Simulation summary

Ge2 Ni2 Pd1 Ti1 (P4mm, No. 99), Zn_Ge (next to 4 Ni, 4 Pd and 1 Ti), 1 in 8 | DFT (PBEsol) | substitution energy 0.7 eV
Ba2CaUO6 (P21/c), (010) surface, 12.2 Å film | HSE06 hybrid DFT | average nearest-neighbour interatomic distance 2.160 angstrom | film thickness (nucleus to nucleus) 11.15 angstrom | separation of the closest pair of atoms 1.908 angstrom
C1 Ge4 Si1 Sn4 (P1, No. 1) | DFT (PBEsol) | average volume per atom 24 A^3/atom
Y4PdGa12 (Im-3m), Sc substituting for Y, 12.5% Sc | DFT (PBEsol) (remark: doubtful) | D(E) averaged from about 0.4 eV below to about 0.4 eV above EF 0.252 states/eV per atom
H2 Li1 N1 (C2/c, No. 15), two-dimensional crystal, 2 layers | GW (G₀W₀@r²SCAN) (remark: doubtful) | calculated band gap Eg 6.0 eV
La6As2P3Se (P-1), neutral P vacancy (site 1 of 2), 36-atom cell | HSE12 | D(E) averaged from about 0.4 eV below to about 0.4 eV above EF 0.229 states/eV per atom
Al5 As6 Ga2 P1 (Cm, No. 8), Ga_Al (q = 0) (site 5 of 5), 28-atom cell, from the pure elements | DFT (PBEsol) | defect formation enthalpy ΔHf 0.3 eV
Hf1 P6 Y5 (C2/m, No. 12), (010) surface, 17.6 Å film | DFT-LDA | work function φ 3.6 eV
Au2 Fe1 Ni1 (P4mm, No. 99) | DFT (PBEsol) | cell parameter a 2.771 angstrom | cell parameter along the c axis 7.316 angstrom
Pb7GaSn (P312) | HSE06 hybrid DFT | D(E) averaged from about 0.4 eV below to about 0.4 eV above EF 0.406 states/eV per atom
HfCoPdIn (F-43m), Ni substituting for Pd, 1 in 8 | TM | D(E) averaged from about 0.4 eV below to about 0.4 eV above EF 0.514 states/eV per atom | net spin magnetization integrated over the cell 12.9 Bohr magnetons | max. atomic spin moment ms 1.455 Bohr magnetons
Cu2 Si1 Te3 (Cc, No. 9), (010) surface, 18.7 Å film | DFT (PBEsol) (remark: doubtful) | work function φ 4.8 eV